Simulation summary

[PBEsol] Ag3La2GaO6 (No. 12): static dielectric constant = 13.9
[PBEsol+DMFT] NiZrGeAs (No. 129), nickel-site cobalt, 1 out of 8: largest lasting moment of a d shell in the paramagnet = 0.930 μB, largest instantaneous moment of a d shell = 1.565 μB
[PET-OMat-S (machine-learned potential)] SrGa6 (No. 123), neutral boron at an interstitial site, 28-atom supercell, Ga-rich conditions: formation energy = 2.80 eV
[HSE06] Mg3Hf2TiN6, film, in (100) orientation,, ca. 13 Å thick, in the ordered crystal's own setting, outermost Mg sites occupied by Mn: density of states within about 0.2 eV of the Fermi level = 0.048 states/eV per atom, spin polarisation near the Fermi level = 31.30 %, largest spin moment on one atom = 4.137 μB
[r2SCAN] stannite Cu2CdSnS4 (I-42m), Co substituting for Cu, 1 in 8 (remark: doubtful: the run may have ended in a false, metastable or unconverged electronic or spin state): substitution energy = 0.71 eV
[r2SCAN] PtPd (No. 187): volume = 15.2 Å³ per atom
[HSE06] cubic BaSnO3 (No. 221), barium-site gadolinium, x_Gd = 12.5% (remark: doubtful): net spin moment of the cell = 7 μB, largest spin moment on one atom = 6.858 μB
[rev-vdW-DF2] beta-Sr2GeN2, (110)-oriented surface, 7.3 Å thin film (remark: doubtful: it includes the strain energy of another functional's geometry): surface energy = 0.92 J/m²